[CAM-B3LYP] MgO (Ibam): calculated widest band gap in the vicinity of the Fermi level = 8.013 eV, calculated energy separation between the highest filled and lowest empty states = 8.013 eV [lab value: MgO (rocksalt, Fm-3m): band gap = 7.5 eV (direct)]
[r2SCAN+rVV10] TiTa (P4/nmm), (001) surface, 19.3 Å film (remark: doubtful: it includes the strain energy of another functional's geometry): surface energy γ = 1.81 J m⁻²